When one Ne atom in amorphous Ta2O5 (at one cell's lowest site, centred 3.07 Å from the nearest atom of the undisturbed glass, closest contact Ne to O 3.07 Å) is calculated with rev-vdW-DF2 on r²SCAN+rVV10 geometries (remark: not checked against measurements; a learned potential made the glass), the E_sol (vs. free gas, < 0 if bound) is -0.14 eV.